GGA-PBEsol run on Al4CdO8Zn (F-43m) finished: lattice parameter along the a axis = 8.256 Å, ρ = 4.884 g/cm^3, mean NN distance = 1.940 Å
SevenNet-0 (machine-learned potential) run on InIrK (F-43m) finished: minimum optical phonon frequency ω_min at the Γ point (imaginary modes negative) = 99.59 cm⁻¹